Task: estimate the HSE06 result for rhombohedral ordered MgSe0.5Te0.5 (#166) (+1% uniaxial strain along [1-100]) (remark: without LO-TO splitting).
Answer: highest zone-center phonon 306 cm⁻¹

Task: estimate the r2SCAN result for orthorhombic CsAuMgTe2 (#67) (+3% biaxial strain in the (010) plane) (remark: without LO-TO splitting).
Answer: highest zone-center phonon 276 cm⁻¹

Q: What does r²SCAN+D3(BJ) give for ZrHf2Se4Te2 (P3m1) (remark: without LO-TO splitting)?
A: The highest zone-center phonon is 251 cm⁻¹.

Task: estimate the r²SCAN+D3(BJ) result for Tl2Ga2Se3Te (R3m) (+0.8% biaxial strain in the (0001) plane) (remark: without LO-TO splitting).
Answer: highest zone-center phonon 282 cm⁻¹

Task: estimate the PBEsol result for cubic ordered Mg2Sn0.5Si0.5O4 (#216) (remark: without LO-TO splitting).
Answer: highest zone-center phonon 777 cm⁻¹

Task: estimate the HSE06 result for orthorhombic La2NiZn (#38) (at 6 GPa) (remark: without LO-TO splitting).
Answer: highest zone-center phonon 200 cm⁻¹

Q: What does r2SCAN give for orthorhombic BaCaBeSb2 (#36) (remark: without LO-TO splitting)?
A: The highest zone-center phonon is 359 cm⁻¹.

Q: What does PBEsol give for CaNb2Pt2 (I4/mmm) (remark: without LO-TO splitting)?
A: The highest zone-center phonon is 210 cm⁻¹.

Q: What does MACE-MPA-0 (machine-learned potential) give for cubic K2TiNbO6 (#225) (remark: without LO-TO splitting)?
A: The highest zone-center phonon is 773 cm⁻¹.

Q: What does SevenNet-l3i5+D3(BJ) (machine-learned potential) give for SrNbNO2 (I4cm) (-0.5% uniaxial strain along [110]) (remark: without LO-TO splitting)?
A: The highest zone-center phonon is 891 cm⁻¹.

Task: estimate the PBEsol result for monoclinic Ag2ZnSnS3Se (#8) (remark: without LO-TO splitting).
Answer: highest zone-center phonon 322 cm⁻¹

Task: estimate the HSE06 result for LiAgIn2S4 (I-4) (remark: without LO-TO splitting).
Answer: highest zone-center phonon 340 cm⁻¹

Task: estimate the r2SCAN result for trigonal GaB3As3P (#156) (remark: without LO-TO splitting).
Answer: highest zone-center phonon 717 cm⁻¹

Q: What does PBEsol give for cubic MgTiRhAl (#216) (remark: without LO-TO splitting)?
A: The highest zone-center phonon is 367 cm⁻¹.

Q: What does PET-MAD-S 1.6 (machine-learned potential) give for tetragonal BaSrCuO2Se (#139) (+1.5% biaxial strain in the (001) plane, other dimensions held) (remark: without LO-TO splitting)?
A: The highest zone-center phonon is 415 cm⁻¹.

Task: estimate the r2SCAN result for tetragonal ordered Cd0.8Hg0.2Se0.2Te0.8 (#82) (-2.4% uniaxial strain along [110]) (remark: without LO-TO splitting).
Answer: highest zone-center phonon 173 cm⁻¹

Task: estimate the r²SCAN+D3(BJ) result for rhombohedral aluminum monoselenide (AlSe) (#160) (remark: without LO-TO splitting).
Answer: highest zone-center phonon 465 cm⁻¹

Q: What does HSE06+D3 give for rhombohedral LaH2Br (#166) (remark: without LO-TO splitting)?
A: The highest zone-center phonon is 1116 cm⁻¹.

Task: estimate the r2SCAN result for tetragonal TaAgPtZn (#119) (remark: without LO-TO splitting).
Answer: highest zone-center phonon 170 cm⁻¹

Task: estimate the PET-OMat-S (machine-learned potential) result for Ca2P2O7 (C2/m) (remark: without LO-TO splitting).
Answer: highest zone-center phonon 1051 cm⁻¹

Q: What does r2SCAN give for monoclinic ordered CuIn0.5Ga0.5SeTe (#5) (+3% biaxial strain in the (001) plane) (remark: without LO-TO splitting)?
A: The highest zone-center phonon is 201 cm⁻¹.

Q: What does r2SCAN give for monoclinic CaPdF5 (#15) (remark: without LO-TO splitting)?
A: The highest zone-center phonon is 594 cm⁻¹.

Q: What does HSE06 give for AgTlSe2 (R-3m) (remark: without LO-TO splitting)?
A: The highest zone-center phonon is 127 cm⁻¹.

Q: What does PBEsol give for monoclinic ordered Sc0.5Al0.25Ga0.25N (#12) (+1.2% biaxial strain in the (001) plane) (remark: without LO-TO splitting)?
A: The highest zone-center phonon is 652 cm⁻¹.

Q: What does r2SCAN give for tetragonal SrMg6In2 (#123) (remark: without LO-TO splitting)?
A: The highest zone-center phonon is 247 cm⁻¹.

Q: What does r2SCAN give for monoclinic ordered InSb0.75P0.25 (#8) (remark: without LO-TO splitting)?
A: The highest zone-center phonon is 283 cm⁻¹.

Task: estimate the PBEsol result for rhombohedral SrCaNBr (#166) (remark: without LO-TO splitting).
Answer: highest zone-center phonon 464 cm⁻¹

Task: estimate the PBEsol result for h-TiAl2 (+6.75% shear strain between [100] and [001]) (remark: without LO-TO splitting).
Answer: highest zone-center phonon 395 cm⁻¹

Task: estimate the PBEsol result for orthorhombic ordered TiMo0.5W0.5Ge2Si2 (#21) (remark: without LO-TO splitting).
Answer: highest zone-center phonon 395 cm⁻¹

Task: estimate the PBEsol result for D022 TaPd3 (I4/mmm) (+3% biaxial strain in the (001) plane) (remark: without LO-TO splitting).
Answer: highest zone-center phonon 199 cm⁻¹

Q: What does PBEsol give for triclinic BeInAlTeSe3 (#1) (remark: without LO-TO splitting)?
A: The highest zone-center phonon is 479 cm⁻¹.

Task: estimate the r2SCAN result for orthorhombic AuBiOTe (#67) (at 1.5 GPa) (remark: without LO-TO splitting).
Answer: highest zone-center phonon 375 cm⁻¹